crystal; system; theory; remark; shortest Si–Ni bond [Å]; Si-Ni bond length (max) [Å]; interatomic distance between bonded Si atoms [Å]; substrate–adsorbate bond distance d(Si–C) [Å]
clean NiSi(010) surface (indexed in Pnma with b as the shortest axis); "surface Si atom (bonded to 4 Ni and Si, and to C of the adsorbate; 0.1 Å above the adsorbate-free surface's top heavy atom) beside reacted CF3COOH (split into OH (on Si) and C2F3O (on Ni and Si)), 0.89 nm⁻² coverage"; r²SCAN+rVV10; "the thin slab distorts; the surface is metastable, as it has a lower form; other products may be lower"; 2.24; 2.53; 2.56; 1.86